binary-encounter-Bethe (BEB) theory on G0W0 levels//ωB97X-D3(BJ) run on gaseous SbH2(NHMe), name: dihydrido(methylamido)antimony (remark: not checked against measurements) finished: position of the maximum in the electron ionisation cross-section = 64 eV
r²SCAN with semicore states run on amorphous In-Ga-Zn oxide (In:Ga:Zn = 2:3:1), O atom (bonded to 2 Ga and 1 Zn at 1.83 to 1.96 Å), defect-free, quenched sample 3 (remark: such values missed their lab check; a learned potential made the glass) finished: oxygen-17 quadrupolar coupling C_Q = 5.00 MHz
ωB97X-D3(BJ) run on the reactant complex of the gas-phase protolysis TaH2Cp2(OH) + H2O → TaHCp2(OH)2 + H2, singlet finished: ΔS(298 K, 1 bar) relative to separated reactants = -131.4 J/(mol K), net charge of the first reactant fragment from Hirshfeld population analysis = 0.08 e
harmonic transition-state theory on optB88-vdW//rev-vdW-DF2 run on reaction CoCp(CO)2* + H* → Co(CO)2* + CpH* on Si-terminated CoSi2(111) precovered with 8.1 H per nm², in-plane cell area 1.49 nm² (remark: the same calculation in rev-vdW-DF2 missed its lab check on clean surfaces' barriers; the layer has a lower arrangement that the search missed; the saddle has no imaginary mode on a rigid slab; a lower path, on which other bonds change too, may exist; the barrier may be too low, as DFT didn't follow the whole path; a lower path may have been missed; DFT didn't follow the whole path; may be too fast, as any rise to the separated fragments isn't counted) finished: log10(kf/s⁻¹) at 200 °C, per site at unit coverages = -11.3, log10(kf/s⁻¹) at 300 °C, per site at unit coverages = -7.1, log10(kf/s⁻¹) at 400 °C, per site at unit coverages = -4.2
r2SCAN run on a-HfO2 between two Ti3AlC(001) contacts, added O atom (bonded to 1 Al at 1.85 Å, 1 Hf at 2.02 Å and 2 Ti at 2.22 to 2.36 Å; 1.2 Å outside the electrode's outer plane) at interstitial O (1.2 Å outside the electrode's outer plane) in a stack (remark: one small model of the interface; includes a wider rearrangement of the stack; the stack's own moments are left out) finished: topological (Bader) charge of O in the ground state = -1.50 e
r2SCAN run on aluminum (space group Fm-3m, #225), Y diffusion by exchange with a vacancy, substitutional on the Al site, paired with V_Al (remark: this method missed its lab check on differences between solutes) finished: diffusion activation energy at the equilibrium vacancy concentration = 1.15 eV, activation energy of diffusion at a fixed vacancy concentration = 0.42 eV
ωB97M-V//ωB97X-D3(BJ) run on product complex of the gas-phase silylation Sc(Me-amd)Cp2 + SiH4 → Sc(Me-amd)(SiH3)Cp + CpH, singlet; Me-amd: N,N'-dimethylacetamidinate (remark: not checked against measurements) finished: enthalpy minus the summed enthalpies of the isolated reactants, all at 298 K = 146.0 kJ mol⁻¹
r²SCAN+rVV10 run on bare Mo(110), band of the C-H stretch of CH bonded to two C and two Mo (mixed with the antisymmetric C-H stretch of CH3 bonded to C; one mode per cell) at the reacting site after the step Pt(MeCp)Me3 → Pt(MeCp)Me2* + Me*, 1.1 nm² cell (remark: other bonds also changed, which the equation doesn't show; the product may have lower forms) finished: bond length averaged over the stretching bonds = 1.091 Å, Cartesian IFC between the bonded atoms in the bond direction = 30.8 eV/Å², assigned motion's contribution to the vibrational band = 71 %
PBEsol on rescaled RPBE geometries run on cobalt (space group Fm-3m, #225), P at a vacancy trap site, ferromagnetic phase exposed to P2 at 1 bar, equilibrated vacancy population, in the absence of compound formation (remark: not checked against measurements; beyond the dilute limit, so only a formal value) finished: log₁₀ solubility of P (P/host atomic ratio) at 100 °C = 27.4, log₁₀ solubility of P (P/host atomic ratio) at 400 °C = 13.5, log₁₀ solubility of P (P/host atomic ratio) at 800 °C = 7.1
PBEsol on r²SCAN+rVV10 geometries run on SrTiO3 in the perovskite structure with 4 Ba and 4 Zr substituting for Sr and Ti, respectively, per 8 f.u., single quasirandom supercell with P1 symmetry at zero stress, pseudocubic axes a, b, c from shortest to longest (remark: this method missed its lab check) finished: aa component of the electronic dielectric tensor = 5.30, high-frequency dielectric constant along b = 5.27, c-axis electronic dielectric constant = 5.23
HSE06 run on interstitial H near the interface of SiO2 on Si0.5Ge0.5(001) strained to Si, 0.9 Å into the amorphous SiO2 from interface 2, bonded to 1 O at charge +1, bonded to 1 Si at charge -1 (remark: one site in one model; its rebonding leaves an atom further out short of a bond; this method missed its lab check) finished: defect level (0/-1) above EV of a-SiO2 = 5.01 eV, Ec − E(0/-1), amorphous SiO2 = 2.46 eV
r2SCAN run on C interstitial at the coincidence-lattice interface between Si-terminated CoSi2(111) and Ti(0001), site: most stable interstitial, area per solute: 0.86 nm², matched surface cells: 7:12, rotation: 10.9°, Ti strain: -2.2% and -2.2% (remark: not checked against measurements; an idealized interface, with no sites tried inside the Ti; the partner has distorted; it's nearly two separate defects in one place; it has slipped into the other material's first layer; the host has moments that may be an artifact; the interface was relaxed in a higher electronic state) finished: segregation energy from its most stable form, which pushes one Co off its site into an interstice, in bulk CoSi2 (negative if bound) = -4.46 eV